First-principles data

Compound & Case & Functional & Remark & Result \\
\hline
amorphous InGaO_x (In/Ga = 3/1) & O atom (bonded to 1 In and 2 Ga at 1.86 to 2.25 Å), defect-free, quenched sample 2 & LAK on r2SCAN geometries & such values missed their lab check; a learned potential made the glass & quadrupole coupling C_Q of ¹⁷O 3.94 MHz \\
amorphous InGaZnO$_{4}$ & O atom (bonded to 1 In, 1 Ga and 2 Zn; 3.16 Å from the defect) at an O vacancy holding one H (charge +1; as H on metal; the missing O was bonded to 1 In and 2 Zn; nearest metals Zn at 2.0 Å, In at 2.1 Å, Zn at 2.3 Å, Ga at 2.8 Å and Ga at 3.0 Å) & HSE06 on r2SCAN geometries & such values missed their lab check; a learned potential made the glass & quadrupole coupling C_Q of ¹⁷O -2.54 MHz \\
amorphous oxide with a metal composition of In:Ga:Zn = 1:1:2 & O atom (neighbours Ga at 1.82 Å (which has 4 O), Zn at 1.92 Å (4 O), Zn at 1.95 Å (3 O); 3.47 Å from the defect) at an O vacancy (charge 0; the missing O was bonded to 2 In and 2 Zn; nearest metals Zn at 1.7 Å, In at 2.2 Å, In at 2.6 Å, Zn at 3.0 Å and Ga at 3.1 Å) & HSE06 on r2SCAN geometries & such values missed their lab check; a learned potential made the glass & quadrupole coupling C_Q of ¹⁷O 3.94 MHz; field-gradient asymmetry η 0.76 \\
amorphous InZnO_x (In/Zn = 5/1) & O atom (bonded to 3 In and 1 Zn; 3.89 Å from the defect) at interstitial H (charge -1; as a hydroxyl; nearest metals In at 2.6 Å, In at 2.7 Å, In at 2.8 Å, In at 2.9 Å and In at 2.9 Å) & HSE06 on r2SCAN geometries & such values missed their lab check; a learned potential made the glass; it may ionize in a larger cell; metals trap two of the electrons, and in HSE06 such forms are almost never as stable as charge +1; includes a lasting rearrangement of the glass & quadrupole coupling C_Q of ¹⁷O -3.23 MHz \\
amorphous GaZnO_x (Ga/Zn = 1/5) & O atom (bonded to 1 Ga and 3 Zn at 1.88 to 2.11 Å), defect-free, quenched sample 1 & r2SCAN with semicore states & such values missed their lab check; a learned potential made the glass; the sign means little, as η is near 1 & quadrupole coupling C_Q of ¹⁷O -2.88 MHz \\
amorphous oxide with a metal composition of In:Ga:Zn = 2:1:2 & O atom (bonded to 1 In, 1 Ga and 1 Zn at 1.88 to 2.09 Å), defect-free, quenched sample 1 & LAK on r2SCAN geometries & such values missed their lab check; a learned potential made the glass & quadrupole coupling C_Q of ¹⁷O 4.09 MHz \\
amorphous oxide with a metal composition of In:Ga:Zn = 3:1:1 & O atom (bonded to 3 In and 1 Ga; 2.66 Å from the defect) at an O vacancy (charge 0; the missing O was bonded to 3 In; nearest metals In at 1.7 Å, In at 1.8 Å, In at 2.2 Å, In at 3.2 Å and Ga at 3.6 Å) & HSE06 on r2SCAN geometries & such values missed their lab check; a learned potential made the glass & quadrupole coupling C_Q of ¹⁷O 2.69 MHz \\
amorphous Ga$_{2}$O$_{3}$ & O atom (bonded to 3 Ga at 1.81 to 1.90 Å), defect-free, quenched sample 4 & r2SCAN with semicore states & such values missed their lab check; a learned potential made the glass & quadrupole coupling C_Q of ¹⁷O 5.22 MHz \\
amorphous InGaO_x (In/Ga = 1/1) & O atom (bonded to 1 In and 2 Ga; to 2 In without the defect; 2.24 Å from the defect) at interstitial H (charge -1; as H on metal; nearest metals In at 1.7 Å, In at 2.0 Å, Ga at 3.2 Å, Ga at 3.5 Å and In at 3.5 Å) & DFT-r2SCAN & such values missed their lab check; a learned potential made the glass; usually not the lowest form at this charge; includes a lasting rearrangement of the glass & quadrupole coupling C_Q of ¹⁷O 5.17 MHz; field-gradient asymmetry η 0.31 \\
amorphous In-Ga oxide (In:Ga = 1:5) & O atom (bonded to 3 Ga; 3.82 Å from the defect) at interstitial H (charge -1; as H on metal; nearest metals Ga at 1.6 Å, Ga at 2.6 Å, Ga at 3.1 Å, Ga at 3.2 Å and Ga at 3.3 Å) & HSE06 on r2SCAN geometries & such values missed their lab check; a learned potential made the glass; usually not the lowest form at this charge & quadrupole coupling C_Q of ¹⁷O 6.14 MHz \\
amorphous In$_{2}$O$_{3}$ & O atom (bonded to 4 In; 3.01 Å from the defect) at interstitial H (charge +1; as a hydroxyl; nearest metals In at 2.6 Å, In at 2.6 Å, In at 2.7 Å, In at 3.1 Å and In at 3.3 Å) & LAK on r2SCAN geometries & such values missed their lab check; a learned potential made the glass & quadrupole coupling C_Q of ¹⁷O -3.02 MHz \\
amorphous oxide with a metal composition of In:Ga:Zn = 4:1:1 & O atom (bonded to 3 In and 1 Zn; 2.64 Å from the defect) at interstitial H (charge -1; as a hydroxyl; nearest metals Zn at 2.3 Å, In at 2.5 Å, In at 2.6 Å, In at 2.6 Å and In at 2.8 Å) & DFT-r2SCAN & such values missed their lab check; a learned potential made the glass; it may ionize in a larger cell; metals trap two of the electrons, and in HSE06 such forms are almost never as stable as charge +1 & quadrupole coupling C_Q of ¹⁷O 3.05 MHz; field-gradient asymmetry η 0.60 \\
amorphous oxide with a metal composition of In:Ga:Zn = 2:1:1 & O atom (bonded to 3 In and 1 Zn; 3.37 Å from the defect) at an O vacancy (charge 0; the missing O was bonded to 1 In, 1 Ga and 2 Zn; nearest metals In at 1.5 Å, Ga at 1.8 Å, Zn at 1.8 Å, Zn at 2.8 Å and Ga at 3.7 Å) & HSE06 on r2SCAN geometries & such values missed their lab check; a learned potential made the glass & quadrupole coupling C_Q of ¹⁷O 1.97 MHz \\
amorphous In-Ga-Zn oxide (In:Ga:Zn = 2:3:1) & O atom (bonded to 4 In at 2.12 to 2.45 Å), defect-free, quenched sample 2 & HSE06 on r2SCAN geometries & such values missed their lab check; a learned potential made the glass & quadrupole coupling C_Q of ¹⁷O 3.04 MHz \\
amorphous oxide with a metal composition of In:Ga:Zn = 1:2:1 & O atom (bonded to 1 In, 1 Ga and 2 Zn; 3.40 Å from the defect) at an O vacancy holding one H (charge +1; as H on metal; the missing O was bonded to 1 In, 2 Ga and 1 Zn; nearest metals Zn at 1.9 Å, In at 2.0 Å, Ga at 2.4 Å, Ga at 2.9 Å and Ga at 3.2 Å) & LAK on r2SCAN geometries & such values missed their lab check; a learned potential made the glass; includes a lasting rearrangement of the glass & quadrupole coupling C_Q of ¹⁷O 3.12 MHz \\
amorphous oxide with a metal composition of In:Ga:Zn = 1:3:6 & O atom (bonded to 2 Ga and 2 Zn at 1.92 to 2.01 Å), defect-free, quenched sample 4 & DFT-r2SCAN & such values missed their lab check; a learned potential made the glass & quadrupole coupling C_Q of ¹⁷O 2.92 MHz; field-gradient asymmetry η 0.34 \\
amorphous oxide with a metal composition of In:Ga:Zn = 5:1:3 & O atom (bonded to 3 In and 1 Zn at 2.02 to 2.31 Å), defect-free, quenched sample 3 & r2SCAN with semicore states & such values missed their lab check; a learned potential made the glass & quadrupole coupling C_Q of ¹⁷O 3.21 MHz \\
amorphous In-Ga-Zn oxide (In:Ga:Zn = 1:1:4) & O atom (bonded to 4 Zn; to 1 Ga and 3 Zn without the defect; 2.60 Å from the defect) at an O vacancy (charge +2; the missing O was bonded to 1 Ga and 3 Zn; nearest metals Zn at 2.2 Å, Zn at 2.4 Å, Ga at 2.4 Å, Zn at 2.6 Å and Ga at 3.1 Å) & HSE06 on r2SCAN geometries & such values missed their lab check; a learned potential made the glass; the sign means little, as η is near 1 & quadrupole coupling C_Q of ¹⁷O -1.95 MHz \\
amorphous InZnO_x (In/Zn = 1/3) & O atom (bonded to 4 Zn at 1.93 to 2.39 Å), defect-free, quenched sample 2 & DFT-r2SCAN & such values missed their lab check; a learned potential made the glass & quadrupole coupling C_Q of ¹⁷O -1.30 MHz; field-gradient asymmetry η 0.85 \\
amorphous oxide with a metal composition of In:Ga:Zn = 5:1:6 & O atom (bonded to 3 In at 2.10 Å), defect-free, quenched sample 2 & r2SCAN with semicore states & such values missed their lab check; a learned potential made the glass & quadrupole coupling C_Q of ¹⁷O 4.86 MHz \\
amorphous oxide with a metal composition of In:Ga:Zn = 3:2:1 & O atom (bonded to 2 In, 1 Ga and 1 Zn at 1.89 to 2.41 Å), defect-free, quenched sample 2 & HSE06 on r2SCAN geometries & such values missed their lab check; a learned potential made the glass & quadrupole coupling C_Q of ¹⁷O -3.80 MHz \\
amorphous oxide with a metal composition of In:Ga:Zn = 3:1:2 & O atom (bonded to 1 In and 2 Zn; to 1 In and 4 Zn without the defect; 2.96 Å from the defect) at an O vacancy (charge +2; the missing O was bonded to 2 In, 1 Ga and 1 Zn; nearest metals In at 2.1 Å, In at 2.3 Å, Ga at 2.4 Å, Zn at 2.9 Å and Ga at 3.3 Å) & LAK on r2SCAN geometries & such values missed their lab check; a learned potential made the glass; includes a lasting rearrangement of the glass & quadrupole coupling C_Q of ¹⁷O 2.67 MHz \\
amorphous In-Ga-Zn oxide (In:Ga:Zn = 10:1:1) & O atom (bonded to 2 In and 1 Ga; 2.56 Å from the defect) at an O vacancy holding one H (charge +1; as H on metal; the missing O was bonded to 3 In; nearest metals In at 2.0 Å, In at 2.3 Å, In at 2.4 Å, In at 3.1 Å and In at 3.6 Å) & HSE06 on r2SCAN geometries & such values missed their lab check; a learned potential made the glass & quadrupole coupling C_Q of ¹⁷O 3.92 MHz \\
amorphous oxide with a metal composition of In:Ga:Zn = 4:2:3 & O atom (bonded to 2 In, 1 Ga and 1 Zn; 3.57 Å from the defect) at interstitial H (charge -1; as a hydroxyl; nearest metals In at 2.3 Å, Zn at 2.5 Å, In at 2.6 Å, Zn at 2.8 Å and In at 2.9 Å) & HSE06 on r2SCAN geometries & such values missed their lab check; a learned potential made the glass; metals trap two of the electrons, and in HSE06 such forms are almost never as stable as charge +1; includes a lasting rearrangement of the glass; the sign means little, as η is near 1 & quadrupole coupling C_Q of ¹⁷O -2.22 MHz \\